{"formula": "wurtzite AlN", "sg": "P63mc", "case": "S_{N}-C_{N} complex, charge +1, Cs symmetry, local vibrational mode: the only one, in a phonon gap", "xc": "PBEsol at r2SCAN's lattice", "remark": "its lab check passed, but had no case like this", "vibrational frequency in the harmonic approximation [cm^-1]": 587}
{"formula": "hydroxylated (-111) surface of monoclinic HfO2 with 2.3 terminal OH/nm² and 2.3 bridging OH/nm²", "case": "band of the O-H stretch of hydrogen-bonded OH bonded to two Hf (one mode per cell) at the reacting site before the step O-H* + GaEt3 → O-GaEt2* + C2H6, 1.3 nm² per periodic cell", "xc": "GGA-PBEsol", "remark": "such values missed their lab check in r2SCAN+rVV10", "vibrational frequency in the harmonic approximation [cm^-1]": 2687}
{"formula": "OH-terminated amorphous SiO2 (4.1 OH nm⁻²)", "case": "band of the antisymmetric Si-O stretch of O bonded to Mo and Si (one mode per cell) at the reacting site after the step O-H* + (O)2MoCl3* → (O)3MoCl2* + HCl (earlier: MoCl5 binds at O-H and loses Cl as HCl, then the grafted group loses Cl as HCl to another O-H), 1.5 nm² per periodic cell", "xc": "GGA-PBEsol", "remark": "such values missed their lab check in r2SCAN+rVV10; one small patch, and a learned potential made the glass; the product may have lower forms", "vibrational frequency in the harmonic approximation [cm^-1]": 799}
{"formula": "monoclinic ZrO2", "case": "H_{i}-Ta_{Zr} complex, charge -1, C1 symmetry, local vibrational mode: the 3rd highest of 3", "xc": "HSE06 at r2SCAN's lattice", "vibrational frequency in the harmonic approximation [cm^-1]": 981}
{"formula": "β-Si3N4(0001) covered with OH (6.0 nm⁻²) and NH (6.0 nm⁻²)", "case": "band of the bend of NH bonded to two Si (the higher in wavenumber of 2 such; one mode per cell) at the reacting site before the step O-H* + SiMe3(NMe2) → O-SiMe3* + HNMe2, 1.5 nm² per periodic cell", "xc": "rev-vdW-DF2", "remark": "such values missed their lab check in r2SCAN+rVV10", "vibrational frequency in the harmonic approximation [cm^-1]": 1167}
{"formula": "4H-SiC(0001), with one OH on each top Si atom", "case": "band of the Si-O stretch of OH bonded to Si (the lower in wavenumber of 2 such; 11 modes per cell), 1.0 nm² cell", "xc": "rev-vdW-DF2", "remark": "an idealized termination", "mean harmonic wavenumber weighted by IR intensity [cm^-1]": 819}
{"formula": "adsorbate-free GaN(10-10)", "case": "band of the antisymmetric Ga-N stretch of N bonded to three Ga and Mo (the highest in wavenumber of 3 such; one mode per cell) at the reacting site after the step MoO2Cl2 → MoO2Cl* + Cl*, 1.0 nm² per periodic cell", "xc": "GGA-PBEsol", "remark": "the product may have lower forms", "vibrational frequency in the harmonic approximation [cm^-1]": 583}
{"formula": "hydroxyl-terminated hexagonal La2O3(0001) with a surface OH density of 10.0 nm⁻²", "case": "loss peak (mostly the O-H stretch of weakly hydrogen-bonded OH bonded to three La; the higher in wavenumber of 2 such) in the infrared difference spectrum (after less before, reacting groups only, field normal to the surface, 20 cm-1 line width) of the step O-HfCl3* + H2O → O-HfCl2(OH)* + HCl (earlier: HfCl4 binds at O-H and loses Cl as HCl), 1.2 nm² per periodic cell", "xc": "r2SCAN+rVV10", "remark": "such values missed their lab check in r2SCAN+rVV10; one of several forms of this termination; the product may have lower forms", "vibrational frequency in the harmonic approximation [cm^-1]": 3740}